Calculated properties

According to HISS+SOC, Hg5S3Se2 (C2) has a calculated band gap Eg of 0.5 eV.
According to BLYP, a neutral Cs-on-Rb antisite in Cs2RbGaF6 (Fm-3m) (40-atom cell, from the pure elements) (remark: doubtful: it includes the strain energy of another functional's geometry) has a formation enthalpy of 0.6 eV.
At the rev-vdW-DF2 level, O on the F site in Rb2NbF6 (P-3m1) (O doping level: 8.33%) shows a DOS within ~0.4 eV of EF of 0.601 states/eV per atom.
At the hybrid DFT (HSE06) level, a neutral P vacancy in B4P2AsSb (P-4m2) (32-atom cell) shows a calculated electronic gap between occupied and empty levels of 0.000 eV.